Calculated properties

orthorhombic Ca3FeN3 (#63), (001) facet, 5.0 Å slab | PBEsol+SOC | E_surf: 0.86 J/m²
rhombohedral Au2GeSb (#166), (11-20) facet, 4.0 Å slab | PBEsol | E_surf: 0.72 J/m²
hexagonal Ta2RuAl3 (#194), (10-10) facet, 4.4 Å slab | PBEsol | E_surf: 2.15 J/m²
tetragonal In2GaP2As (#119), (100) facet, 8.2 Å slab | LDA (remark: doubtful: it includes the strain energy of another functional's geometry) | E_surf: 0.78 J/m²
rhombohedral Ca2BiSb (#160), (11-20) facet, 9.8 Å slab | HSE06 (remark: doubtful: it includes the strain energy of another functional's geometry) | E_surf: 0.68 J/m²
tetragonal LaInOSe2 (#129), (100) facet, 6.1 Å slab | PBEsol | E_surf: 0.68 J/m²
TiSiGe (Fdd2), (010) surface, 8.6 Å film | r2SCAN | E_surf: 1.83 J/m²
tetragonal IrRhNi2Al4 (#123), (110) facet, 8.3 Å slab | N12 (remark: doubtful: it includes the strain energy of another functional's geometry) | E_surf: 2.00 J/m²
orthorhombic BaGa2Si2 (#63), (100) facet, 6.4 Å slab | MACE-MPA-0 (machine-learned potential) | E_surf: 0.60 J/m²
monoclinic CrCo5 (#12), (100) facet, 3.7 Å slab | PBEsol+SOC (remark: doubtful) | E_surf: 3.09 J/m²
rhombohedral Sc2Au4ZnGa (#166), (10-10) facet, 5.3 Å slab | HSE06 (remark: doubtful: it includes the strain energy of another functional's geometry) | E_surf: 0.95 J/m²
monoclinic In2AlAs3 (#5), (100) facet, 12.6 Å slab | PBEsol | E_surf: 0.66 J/m²
trigonal BaPdSbO6 (#149), (11-20) facet, 5.3 Å slab | MACE-MPA-0 (machine-learned potential) | E_surf: 0.81 J/m²
MnFeB2 (Amm2), (010) surface, 8.7 Å film | PET-OMat-S (machine-learned potential) | E_surf: 3.15 J/m²
scheelite EuVO4, (001) facet, 8.5 Å slab | PET-OMat-S (machine-learned potential) | E_surf: 0.47 J/m²
tetragonal TaMnPt2 (#139), (100) facet, 7.7 Å slab | BEEF-vdW (remark: doubtful: it includes the strain energy of another functional's geometry) | E_surf: 2.27 J/m²
tetragonal WMo6 (#139), (101) facet, 9.3 Å slab | r2SCAN | E_surf: 3.52 J/m²
tetragonal Sc5Ru4Au (#123), (110) facet, 9.1 Å slab | HSE06 (remark: doubtful: it includes the strain energy of another functional's geometry) | E_surf: 1.97 J/m²
monoclinic Ti2IrSi2 (#12), (010) facet, 5.8 Å slab | PET-OMAD-S (machine-learned potential) | E_surf: 2.37 J/m²
tetragonal ScPtAg (#129), (100) facet, 8.7 Å slab | HSE06 (remark: doubtful: it includes the strain energy of another functional's geometry) | E_surf: 1.50 J/m²
Cd4FeOSe4 (I-4), (100) surface, 4.5 Å film | r2SCAN | E_surf: 0.58 J/m²
ReTe2 (Pa-3), (001) surface, 13.1 Å film | rVV10 (remark: doubtful: it includes the strain energy of another functional's geometry) | E_surf: 0.78 J/m²
trigonal Sc3RhCu2 (#164), (10-10) facet, 11.8 Å slab | optB88-vdW (remark: doubtful: it includes the strain energy of another functional's geometry) | E_surf: 1.67 J/m²
Ga2Al5N7 (C2/m), (001) surface, 12.8 Å film | r2SCAN | E_surf: 1.69 J/m²